First-principles data

FrKH4 [#1] by r2SCAN => m* of holes at 14° from the normal to (100) 1.4 m_e, hole eff. mass (16° from c) 2.4 m_e, hole effective mass at 6° from the b axis 3.4 m_e
RaMn(SO4)2 [#12] by r²SCAN+U => m* of holes at 2° from the normal to (100) 3.5 m_e, m*h,b 8.5 m_e, hole eff. mass (2° from c) 36 m_e